When Li2MgCl4 (Imma) is calculated with r²SCAN, the V/N is 20.2 Å^3/atom. We ran PBE on CoV₂B₆ (P6/mmm) and found that its V/N is 7.8 Å^3/atom. We ran r²SCAN on TiEuNaO₄ (P4/nmm) and found that its V/N is 12.7 Å^3/atom. When Sr₂CuP₂O₈ (C2/m) is calculated with r²SCAN, the V/N is 14.2 Å^3/atom.